The (101) surface of La2Ir [#62] was studied in r²SCAN, where its work function equals 2.69 eV.

Within r²SCAN, the (10-10) surface of Zr3Ta2Ga3C [#193] is found to have a work function of 4.96 eV.

Within r²SCAN, Ba4Ga2O7 [#14] is found to have an elongation of the equilibrium shape of 1.06, a flatness of the equilibrium shape of 1.29, a share of the equilibrium shape on its main form of face of 33 %, a mean surface energy of the equilibrium shape of 0.74 J/m², a formation energy of a 5 nm particle of -2.549 eV per atom and a sphericity of the equilibrium shape of 0.89.

Within r2SCAN+rVV10, Pr4Bi2O [#139] is found to have a shear modulus of 32 GPa and a Young's modulus of 84 GPa.

Cd2I3 [#164] was studied in r2SCAN+rVV10, where its volume equals 36.3 Å³/atom.

Ca3SnTe4 [#221] was studied in HSE06, where its theoretical least direct gap equals 0.69 eV and its theoretical band gap with spin-orbit coupling equals 0.35 eV.

Within r²SCAN, Sc5As4Se [#71] is found to have a volume of 20.5 Å³/atom.

Within r²SCAN, CuNiTe [#129] is found to have a bulk modulus of 104 GPa.

Within r2SCAN+rVV10, the (101) surface of Li2ZnSe2 [P-4m2] is found to have a surface energy of 0.56 J/m2.

Within r2SCAN+U, NaCrV4O12 [#2] is found to have a formation energy of -2.34 eV/atom.

BaMgTe2 [#62] was studied in r²SCAN, where its bulk modulus equals 30 GPa.

Ac2AlVO6 [Fm-3m] was studied in HSE06, where its volume equals 11.9 Å³/atom.

Within r²SCAN, V2W [#67] is found to have a net magnetic moment of 0.00 μB/atom.

LiBa2ScSi2 [#115] was studied in r²SCAN, where its net magnetic moment equals 0.00 μB/atom.

Within HSE06, TaGaSi [#63] is found to have a volume of 15.2 Å³/atom.

Within r²SCAN, Si2P3H [#9] is found to have a density of 2.34 g/cm³, an energy above competing phases of 47 meV/atom and a cohesive energy of 3.74 eV/atom.

Within r²SCAN, TaMoGaB3 [#63] is found to have a formation energy of -0.52 eV/atom.

Within r²SCAN, NiRu3Os6Cu6Zn2H2 [#156] is found to have a shear modulus of 112 GPa and a Young's modulus of 289 GPa.

Sm2Pt3Ge5 [#72] was studied in r²SCAN, where its energy of the cheapest swap of two unlike atoms equals 1.17 eV.

The (103) surface of Zr2VAl3 [P4/mmm] was studied in r²SCAN, where its surface energy equals 1.63 J/m2.

The (001) surface of InTh5Te4 [#51] was studied in r2SCAN+rVV10, where its surface energy equals 0.90 J/m2.

TaFeRu2 [#225] was studied in r²SCAN, where its bulk modulus equals 254 GPa.

Within r²SCAN, YNi4Ge [P-6m2] is found to have a net magnetic moment of 0.00 μB/atom.

A neutral Te vacancy in Ca4SiTe2 [#122] (Te-rich) was studied in r²SCAN, where its formation energy equals 4.24 eV.

Hf8Ti24CuC20S16 [#160] was studied in r²SCAN, where its net magnetic moment equals 0.00 μB/atom.

The (01-15) surface of Ca7Cd4Sb4Te5 [#164] was studied in r2SCAN+rVV10, where its surface energy equals 0.51 J/m2.

Within r²SCAN, Ti3C2N [#71] is found to have a formation energy of -1.32 eV/atom.

Cs2Sb3As3Te [#2] was studied in r2SCAN+rVV10, where its mean surface energy of the equilibrium shape equals 0.19 J/m², its share of the equilibrium shape on its main form of face equals 22 %, its flatness of the equilibrium shape equals 1.16, its elongation of the equilibrium shape equals 1.04, its sphericity of the equilibrium shape equals 0.93 and its formation energy of a 5 nm particle equals -0.285 eV per atom.

β-Ag2MoO4 was studied in r2SCAN+rVV10, where its density equals 6.32 g/cm³, its energy above competing phases equals -17 meV/atom and its cohesive energy equals 4.72 eV/atom. When it is measured, the density is 6.18 g/cm³ (cubic, 298 K).

AgGaP2S6 [#61] was studied in r2SCAN+rVV10, where its barrier to sliding equals 9.93 meV/Å².

Within r²SCAN, IrBe [#221] (elements: metals) is found to have an energy of the cheapest swap of two unlike atoms of 3.15 eV.

Within r2SCAN0, of the electrons alone, at long wavelengths, ScAlO3 perovskite [Pnma] is found to have a refractive index of 1.924 and a birefringence of 0.044.